First-principles data

| Crystal | Symmetry | Method | Magnetic moment [μB per atom] |
|---|---|---|---|
| rock-salt magnesia | - | DFT-r2SCAN | 0.00 |
| LaNbN2 | P6_3/mmc | DFT-r2SCAN | 0.00 |
| lithium lanthanum tungstate | P-1 | DFT-r2SCAN | 0.00 |
| BaSeF | Cmce | HSEsol | 0.00 |
| LiGdCu4 | F-43m | DFT-r2SCAN | 0.00 |
| Cu8Sn | I4/mmm | DFT-PBEsol | 0.00 |
| sodium orthotitanate | P-1 | DFT-r2SCAN | 0.00 |
| Li3Ni2Al4 | P-3m1 | DFT-r2SCAN | 0.00 |
| Mg2Ga2Se5 | P-3m1 | HSE06+D3 | 0.00 |
| Cs2TiTe3O12 | R-3m | DFT-r2SCAN | 0.00 |
| SrTi5O11 | P21/c | DFT-r2SCAN | 0.00 |
| clinopyroxene SrMnGe2O6 | - | r²SCAN+U+rVV10 | 0.00 |
| Ba2MgP2 | Cmc2_1 | r²SCAN+rVV10 | 0.00 |
| Ba3Ga3SbSi2O14 | P321 | DFT-r2SCAN | 0.00 |
| Ti3MoIr | Cmcm | DFT-PBEsol | 0.00 |
| La3SnN2 | Pmmn | DFT-HSE06 | 0.00 |